Computed values

We ran optB88-vdW on hexagonal ReCo3 (P6_3/mmc) and found that its spin polarisation near the Fermi level is -2.22 % and its largest spin moment on one atom is 0.138 μB.
We ran DFT (r2SCAN) on tetragonal CeSF (P4/nmm) and found that its spin polarisation near the Fermi level is 98.00 % and its largest spin moment on one atom is 0.941 μB.
When RbTiBr3 (P63/mmc) (-2.4% biaxial strain in the (11-20) plane, other dimensions held) is calculated with DFT (LDA) (remark: doubtful), the spin polarisation near the Fermi level is 61.16 %.
When tetragonal Fe4Ni3 (I4/mmm) (ε_[001] = -3.6%, uniaxial) is calculated with DFT (PBEsol) (remark: doubtful: two programs disagree under PBEsol), the spin polarisation near the Fermi level is -15.13 %.